With DFT (PBE), we obtain for Nd$_{3}$Ni$_{2}$B$_{2}$N$_{3}$ (space group I4/mmm, #139) an enthalpy of formation of -1.03 eV/atom. With DFT (PBEsol), we obtain for Li$_{5}$Fe$_{6}$P$_{6}$ (space group Cmm2, #35) a volumetric mass density of 3.99 g/cm³ and an electronic density of states at the Fermi level N(E$_{F}$) of 0.57 per eV per atom. Calculations on LaGa$_{2}$H (space group P$\bar{6}$m2, #187) with r2SCAN meta-GGA yield a volumetric mass density of 6.51 g/cm³, a cohesive energy per atom of 3.68 eV/atom and an electronic density of states at the Fermi level N(E$_{F}$) of 0.058 per eV per atom. Calculations on Ba3BeMn2O6 (space group C2) with r2SCAN meta-GGA yield an enthalpy of formation of -2.55 eV/atom. Calculations on WCoSi (space group Cmcm, #63) (element: Co, temperature: 1200, vacancies: 2) with PET-MAD, by classical dynamics (remark: an upper limit) yield a base-10 logarithm of the cobalt tracer diffusivity D* (or its upper bound) at 1200 K and 2% vacancies on the Co sublattice, by MD using a universal MLIP of -8.18 cm²/s. Calculations on AgCoF6 (space group P-1) with r²SCAN+U yield a maximum local magnetic moment of 2.97 μB, a saturation magnetization of 0.00 T and a lowest energy among non-FM spin configurations, referenced to FM of -3 meV per magnetic atom. Calculations on La(CN2)F (space group Cmcm) with HSE06 hybrid DFT yield an atomic volume of 13.2 Å³/atom. Calculations on HfTa$_{2}$B$_{6}$ (space group P6/mmm, #191) with r2SCAN meta-GGA yield an atomic volume of 9.3 Å³/atom. Calculations on K$_{2}$FeF$_{5}$ (space group P4/mmm, #123) with r²SCAN+U yield an enthalpy of formation of -2.88 eV/atom. With r²SCAN+rVV10, we obtain for Ag3Cr2P2S10 (space group Cm) an atomic volume of 20.7 Å³/atom. Calculations on K$_{2}$LiScF$_{6}$ (space group R$\bar{3}$m, #166) with HSE06 hybrid DFT yield a calculated band-gap energy of 9.30 eV. With DFT (PBE), we obtain for Cs₂ThI₆ (space group P3̄m1) an atomic volume of 52.3 Å³/atom. With HSE06 hybrid DFT, we obtain for Rb2PtH4 (space group P42/mnm) a calculated smallest direct band-gap energy E$_{g}$,dir of 4.45 eV. In the lab, KMnF4 (phase not stated) shows an ordered moment of 2.83 μB (for Mn, 1.5 K, neutron powder diffraction). With r2SCAN meta-GGA, we obtain for KMnF$_{4}$ (space group Fdd2, #43) a maximum local magnetic moment of 3.19 μB, a saturation magnetization of 0.55 T and a lowest energy among non-FM spin configurations, referenced to FM of 7 meV per magnetic atom. Calculations on KFeI$_{4}$ (space group I4$_{1}$/a, #88) with r²SCAN+rVV10 yield a maximum local magnetic moment of 3.72 μB, a saturation magnetization of 0.00 T and a lowest energy among non-FM spin configurations, referenced to FM of -13 meV per magnetic atom. With r2SCAN meta-GGA, we obtain for Cu$_{3}$ScS$_{3}$ (space group P$\bar{3}$1c, #163) an enthalpy of formation of -0.94 eV/atom. Calculations on Tl2CuCoCl6 (space group Cmc21) with r²SCAN+U yield an atomic volume of 23.7 Å³/atom. Calculations on BaBeGe$_{2}$Te$_{6}$ (space group P1, #1) with r2SCAN meta-GGA yield an atomic volume of 33.3 Å³/atom. Calculations on V$_{2}$OCl$_{2}$ (space group I4/mmm, #139) with r²SCAN+rVV10 yield a calculated band-gap energy of 0.85 eV. Calculations on ArSi3O6 (space group R-3m) with r2SCAN meta-GGA yield a volumetric mass density of 2.39 g/cm³, an E$_{compound}$ − E$_{competing}$ phases of 34 meV per atom and a cohesive energy per atom of 5.79 eV/atom. Calculations on MoReO$_{6}$ (space group P4/nmm, #129) with r²SCAN+U yield a net magnetic moment μ of 0.00 μB per atom. Calculations on BiAl₄Se₅ (space group P1) with r²SCAN+rVV10 yield an atomic volume of 26.0 Å³/atom. With DFT (PBE), we obtain for Pd2In (space group Pnma) a net magnetic moment μ of 0.00 μB per atom. With r²SCAN+D3, we obtain for GdSI (space group Pmmn, #59) an enthalpy of formation of -2.04 eV/atom.